Calculated properties

rutile TiO2 with 1 Al for Ti and 1 Cl for O in 8 formula units, lowest arrangement found, stress-free, space group Cm, the ideal rutile cell's axes a ≤ b, single domain at 0 K and fixed strain
functional: r²SCAN+rVV10 with PBEsol's Born charges and ε∞
remark: this method missed its lab check; the cell is polar, so this may be a frozen ferroelectric's response; undoped rutile TiO2 comes out much too soft
average static dielectric constant: 63.3
total (electronic + ionic) dielectric constant along a: 54.7
static permittivity ε_b: 54.7
static permittivity ε_c: 80.4